{"formula": "MgO(100) (clean surface)", "case": "etch step *MgBr + HBr(g) → *MgBr-Br + H (on 1 O) (HBr splitting its H-Br bond; once the site has reacted with 1 HBr), in-plane cell area of 1.41 nm²", "xc": "rev-vdW-DF2//r²SCAN+rVV10", "remark": "not checked against measurements; a barrierless path may exist; a lower path may exist", "activation energy from the adsorbed state [eV]": 0.31, "ΔE‡ measured from the separated reactants [eV]": -0.36}
{"formula": "Ir(111)-(2×2)-O (θ = 1/4, fcc sites)", "case": "C atom (bonded to 2 F and C, and to O of the surface) of intact adsorbed hexafluorobutadiene, areal coverage of 0.98 per square nanometer", "xc": "RPBE ΔSCF on r²SCAN+rVV10 geometries", "remark": "its lab check passed, but had no case like this; at best metastable, as a reacted form is lower; a bond of the surface opens", "C 1s binding energy (referenced to the Fermi level, calibrated to one measured line) [eV]": 289.17}
{"formula": "two-atom system of uncharged N and V in free space", "case": "lowest electronic state found, positive when V carries the partial positive charge", "xc": "scalar-relativistic r²SCAN", "dipole moment at a separation of 1.4 Å [D]": 2.31}
{"formula": "aqueous cleavage of the Si-O bond of SiF3-OB(OH)3⁻ (a cluster model of borosilicate glass) by water", "case": "+3 explicit H2O, pure H2O, associative", "xc": "ωB97M-V/C-PCM//B3LYP-D4", "remark": "this method missed its lab check; in ωB97M-V/SMD it lies below a neighboring minimum, so is no barrier from that side", "free energy of the hydrogen-transfer transition state TS2 with respect to the isolated reactants at 25 °C [kJ/mol]": 12.2}
{"formula": "silanol-terminated SiO2 (α-cristobalite, (101) face) with 4.9 single ≡Si–OH sites per nm²", "case": "Ru atom (in C2HO3Ru; bonded to 2 C and O, and to 2 O of the surface) of the adsorbed product of the step O-Ru(C5H5)(CO)2* + H2O → O-Ru(OH)(CO)2* + CpH (earlier: RuCpEt(CO)2 binds at O-H and loses Et as C2H6), areal coverage of 0.61 per square nanometer", "xc": "HSE06 ΔSCF on r²SCAN+rVV10 geometries", "remark": "not checked against measurements; the product may have lower forms; less sure for a transition metal in a compound", "core-level Ru 3d5/2 binding-energy shift (relative to Ru bonded to 8 C in gaseous RuCpEt(CO)2) [eV]": 2.40}
{"formula": "aqueous [Ru(CH4N2S)(H2O)5]³⁺", "case": "octahedral, doublet, ligand bound by 1 S; ligand, in any protonation state: thiourea", "xc": "ωB97M-V/SMD//B3LYP-D4 with no outer waters", "intrinsic atomic orbital partial charge on ruthenium [e]": 1.22, "intrinsic atomic orbital charge on the thiourea ligand [e]": 0.62, "mean IAO partial charge on the H₂O ligands [e]": 0.23, "intrinsic atomic orbital (IAO) charge of the most positive hydrogen [e]": 0.456, "atomic spin population of ruthenium": 0.85}
{"formula": "Si dangling-bond defect (nearest neighbors: two O, one Si) near the Si0.75Ge0.25(110)/SiO2 interface with the Si0.75Ge0.25 epitaxially strained to Si", "case": "1.4 Å into the amorphous SiO2 from interface 1, total charge 0, reaction: Si-H + H2O → Si-OH + H2", "xc": "r²SCAN", "remark": "one path at one site in one model; not checked against measurements", "energy barrier from the initial state to the transition state [eV]": 1.65}
{"formula": "hexafluoroacetylacetone (enol) adsorbed on a free sheet of graphene", "case": "molecularly adsorbed at 0.77 per nm²", "xc": "r²SCAN+rVV10", "remark": "not checked against measurements", "adsorption energy E_ads (negative = exothermic) [eV]": -0.63}
{"formula": "missing O atom near the interface of amorphous ZrO2 with amorphous Al2O3", "case": "5.2 Å into the amorphous Al2O3 from interface 1, total charge +1, reaction: H in the O vacancy → the vacancy + H on a nearby anion", "xc": "r²SCAN + transition-state theory with a kT/h prefactor", "remark": "one path at one site in one model; not checked against measurements", "log10 k_f (k_f in s⁻¹, ZPE-corrected) at 125 °C": -5.2, "log10 k_f (k_f in s⁻¹, ZPE-corrected) at 400 °C": 2.4, "base-10 logarithm of the reverse rate constant (s⁻¹) including zero-point energy at 125 °C": 3.9, "base-10 logarithm of the reverse rate constant (s⁻¹) including zero-point energy at 400 °C": 7.8}
{"formula": "Ce-alloyed polar Pca2₁ HfO2 with Ce on 12.5% of cation sites", "case": "σ = 0, Hf28Ce4O64 SQS (one configuration), lowest path found for P reversal of 32 f.u., no constraint on the path", "xc": "r²SCAN+rVV10", "V/N_cation at the transition state [Å3]": 34.06, "calculated band gap (at the transition state) [eV]": 2.45}
{"formula": "polar orthorhombic (Pca21) HfO2 with Sc on 12.5% of the cation sites and F on 6.25% of the anion sites", "case": "stress-free boundary conditions, one quasirandom Hf28Sc4O60F4 simulation cell, whole-cell polarization switching that swaps polar and spacer layers", "xc": "r²SCAN+rVV10", "remark": "not checked against measurements; another path to the same state is lower", "polarisation switching barrier [meV per formula unit]": 114.1}
{"formula": "Si(110), with one H on each top Si atom", "case": "etch step (*Si)(*SiH)SiF2 + HF(g) + NH3(g) → (*Si)SiF3 + *SiH2 + NH3(g) (HF breaking the Si-Si chain bond, with NH3 as the proton's relay; once the site has reacted with 1 HF), 1.25 nm² cell", "xc": "r²SCAN+rVV10", "equilibrium length of the product's new Si-F bond [Å]": 1.59, "equilibrium length of the product's new Si-H bond [Å]": 1.48}
{"formula": "wz-AlN:Ca,Hf with 16.7% Ca and 16.7% Hf as percentages of all cation sites", "case": "(0001) film, -2% epitaxial strain, one Al32Ca8Hf8N48 SQS supercell", "xc": "HSE06 on r²SCAN+rVV10 geometries", "remark": "this method missed its lab check", "calculated band gap (counting any defect levels) [eV]": 2.95}
{"formula": "amorphous In-Zn-O with In:Zn = 1:5", "case": "O atom (bonded to 1 In and 3 Zn; 3.95 Å from the defect) at interstitial H (charge +1; as a hydroxyl; nearest metals Zn at 2.5 Å, Zn at 2.5 Å, Zn at 2.5 Å, Zn at 2.6 Å and Zn at 2.7 Å)", "xc": "LAK on r²SCAN geometries", "remark": "such values missed their lab check; a learned potential made the glass; the sign means little, as η is near 1", "C_Q(¹⁷O) [MHz]": -1.51}
{"formula": "organosilicate glass (SiCOH) with CH2 as a quarter of its bridges (modelled as Si32C16O48H32)", "case": "reaction Si-O + H2O → Si-OH + H-O of one molecule with one Si-O bond, at one 1.63 Å bond picked as typical, with the attacked Si bonded to 4 O, and the leaving O to 2 Si at an angle of 144° to the bond", "xc": "rev-vdW-DF2 on r²SCAN+rVV10 geometries", "remark": "barely checked against measurements; the glass is a bond-switching model; probably about 0.2 eV too low, to judge by coupled cluster on molecules", "energy of the transition state with respect to the separated reactants (free molecule and glass) [eV]": 1.41, "reaction barrier measured from the molecule's most stable state beside the bond [eV]": 1.80}
{"formula": "interstitial H near the interface of SiO2 on Si(001) (model 2)", "case": "0.1 Å into the Si from interface 2, bonded to 2 Si at charge +1, bonded to 1 Si at charge -1", "xc": "HSE06", "remark": "one site in one model; one charge is only metastable; this method missed its lab check", "thermodynamic transition level ε(0/-1) relative to the Si valence band maximum [eV]": 1.17, "energy from the 0/-1 defect level up to the conduction band minimum of silicon [eV]": -0.04, "thermodynamic transition level ε(0/-1) relative to the valence band maximum of amorphous SiO2 [eV]": 4.90, "depth of the (0/-1) defect level below the conduction band edge of amorphous SiO2 [eV]": 2.57}
{"formula": "wurtzite GaN with Ca on 12.5% of the cation sites and Ti on 12.5% of the cation sites", "case": "stress-free, one quasi-random Ga36Ca6Ti6N48 cell, uniform polarization reversal through the layered hexagonal structure", "xc": "LDA", "remark": "the same calculation in r2SCAN+rVV10 missed its lab check; real films switch at far lower fields", "E_c,int from the path's maximum slope, forward direction [MV/cm]": 27.3, "intrinsic coercive field from the maximum slope of the switching path, backward [MV/cm]": 27.2}
{"formula": "NbPS", "sg": "Immm", "case": "r2SCAN structure, axes a < b < c", "xc": "LAK + Boltzmann transport with a constant mean free path", "remark": "the same calculation in r2SCAN missed its lab check; so anisotropic that a polycrystal's value can lie far from the mean", "apparent carrier conc. n_Hall at 295 K (from magnitude of avg. R_H) [×10²² cm⁻³]": 1.56, "295 K Hall mobility per nm of MFP [cm²/(V s)]": 1.69}
{"formula": "monolayer NbOCl2 (NbOI2 type)", "case": "at +4% strain along the metal-oxygen chain axis with the other axis held, relaxed from a polar start", "xc": "r²SCAN+rVV10", "remark": "not checked against measurements", "shortest Nb-O bond distance (Nb coordination number 6) [Å]": 1.77, "largest Nb-O separation within the 6-atom coordination shell of Nb [Å]": 2.25, "shortest Nb-Cl bond distance (Nb coordination number 6) [Å]": 2.44, "largest Nb-Cl separation within the 6-atom coordination shell of Nb [Å]": 2.52}
{"formula": "free-standing 1T-ZrSe2 monolayer with F at the Se site", "xc": "rev-vdW-DF2", "remark": "depends on the cell's size; a lower bound, as the guest's own compounds aren't counted; not checked against measurements", "energy of formation when neutral, zirconium-rich, taking fluorine from F2 gas [eV]": -4.65, "energy of formation when neutral, selenium-rich, taking fluorine from F2 gas [eV]": -2.70}
{"formula": "reaction Ti(N(CH3)2)2Cl* → Ti(N(CH3)2)2* + Cl* on N/Ti-terminated TiN(100)", "xc": "harmonic transition-state theory on rev-vdW-DF2", "remark": "this method missed its lab check on barriers", "log₁₀ of the forward rate constant k_f (s⁻¹) at 200 °C": 2.2, "log₁₀ of the forward rate constant k_f (s⁻¹) at 300 °C": 4.1, "log₁₀ of the forward rate constant k_f (s⁻¹) at 400 °C": 5.4, "log10 of the reverse rate coefficient in s⁻¹ per surface site at 300 °C, for unit coverages of the reacting species": 9.9}
{"formula": "gas-phase dissociative ionization e⁻ + GeMe3F → GeMe3⁺ + F + 2 e⁻", "xc": "CCSD(T)//ωB97X-D3(BJ)", "remark": "not checked against measurements", "minimum energy thermochemically required for the reaction at 0 K [eV]": 12.16}
{"formula": "Si vacancy near the interface of HfO2/SiO2 on Si0.75Ge0.25(001) strained to Si", "case": "7.3 Å into the Si0.75Ge0.25 from interface 1, the upper (001) face of Si0.75Ge0.25 against SiO2, at a site bonded to 2 Ge + 2 Si", "xc": "r²SCAN", "remark": "one site in one model; one charge is only metastable; a nearby site is lower; a lower state of another sort isn't counted; not converged with the cell's size; the same calculation in HSE06 missed its lab check", "+2/+1 trap level above the Si0.75Ge0.25 valence band edge [eV]": -0.48, "+1/0 trap level above the Si0.75Ge0.25 valence band edge [eV]": -0.16}
{"formula": "gas-phase dissociative electron attachment e⁻ + AlH2(OEt) → AlH2⁻ + OEt", "xc": "CCSD(T)//ωB97X-D3(BJ)", "remark": "not checked against measurements; a structure keeps a stray imaginary mode", "minimum energy thermochemically required for the reaction at 0 K [eV]": 3.90}